First-principles data

formula & symmetry & case & theory & remark & result \\
\hline
tetradymite-type Sb2SeTe2 & R-3m & Al substituting for Sb, 25% Al & r2SCAN+rVV10 & doubtful: a label or description may not fit the structure that was computed & cell length a 4.189 Å; c 30.83 Å \\
Co2Ag2Cu & R3m & (11-20) surface, 8.0 Å film & r2SCAN & doubtful & spin polarization near the Fermi level -27.51 % \\
Mn2Ge & P63/mmc & (10-10) surface, 14.2 Å film & LDA & - & WF 4.6 eV \\
tetragonal Ba$_{2}$HfS$_{2}$Se$_{2}$ & I4/mmm & - & BEEF-vdW & doubtful: it includes the strain energy of another functional's geometry & E$_{form}$ -2.0 eV per atom \\
Cs2MgMnCl6 & I4/mmm & Br substituting for Cl, 1 in 18 & r2SCAN & - & cell length a 7.206 Å; c 10.29 Å; average bond length at the dopant site (2 nearest neighbors) 2.679 Å; atomic volume change ΔΩ/Ω$_{0}$ 1.045 % \\
trigonal Pt$_{4}$SSe$_{5}$Te$_{2}$ & P3m1 & Cl at the Se position (Cl$_{Se}$) (site 1 of 5), sublattice concentration 1/15 & HSE03 & - & electronic density of states near the Fermi level (within about 0.4 eV) 0.262 states/eV per atom \\
trigonal Zr$_{3}$CrAl$_{2}$C$_{2}$ & P3m1 & - & r2SCAN & - & cell length a 3.243 Å; c 14.12 Å \\
hexagonal CaLaPt$_{4}$Sn$_{2}$ & P$\bar{6}$m2 & neutral Ca-on-La antisite defect (Ca$_{La}$), 32-site supercell & HSE06 & - & electronic density of states near the Fermi level (within about 0.4 eV) 0.405 states/eV per atom \\
monoclinic Ag$_{2}$SiTe$_{3}$ & Cm & Pb at the Ag position (Pb$_{Ag}$), sublattice concentration 1/12 & r2SCAN & - & cell length a 7.719 Å; b 13.11 Å; c 7.355 Å; average bond length at the dopant site (4 nearest neighbors) 3.160 Å; atomic volume change ΔΩ/Ω$_{0}$ 1.545 % \\
Cd3HgZn6S10 & Pm & - & SevenNet-l3i5 (machine-learned potential) & - & E$_{form}$ -0.7 eV per atom \\
monoclinic SnGe$_{5}$Se$_{12}$ & C2 & - & PET-OMat-S+D3(BJ) (machine-learned potential) & - & V/N 29 A^3/atom \\
InAl2PSb2 & P3m1 & (11-20) surface, 6.4 Å film & LDA & - & surface formation energy 0.6 J/m2 \\
monoclinic Ge$_{6}$SiC & Cm & (0 1 0) surface, 7.5 Å thick layer & HSE06 & doubtful: it includes the strain energy of another functional's geometry & surface formation energy 0.8 J/m2 \\
6H-BaFeO$_{3}$ & - & Na at the Ba position (Na$_{Ba}$) (site 2 of 2), sublattice concentration 1/6 & PBEsol & - & electronic density of states near the Fermi level (within about 0.4 eV) 0.286 states/eV per atom; spin polarization near the Fermi level -18.51 %; net μ$_{spin}$ per cell 20.16 μB; maximum local spin moment 3.414 μB \\
tetragonal LaRh$_{2}$Si$_{2}$N & I4/mmm & F at the N position (F$_{N}$), sublattice concentration 1/5 & r2SCAN+rVV10 & doubtful: it includes the strain energy of another functional's geometry & ΔE$_{sub}$ -0.9 eV \\
wurtzite-stannite Cu2ZnGeS4 & Pmn21 & As substituting for S (site 1 of 3), 1 in 16 & PET-OMat-S (machine-learned potential) & - & ΔE$_{sub}$ 1.3 eV \\